Computed values

Compound	System	Theory	Remark	Segregation energy, E_seg = E(segregated) − E(most stable site in bulk Mo) [eV]
O solute occupying an interstitial site at a Σ75 (3 -4 0)/(2 -11 10) asymmetric boundary in bcc Mo, θ = 52.2°	number 42 of 142 candidate sites, most stable first, ranked by a machine-learned force field, solute areal density 0.67 nm⁻²	RPBE	not checked against measurements	-1.73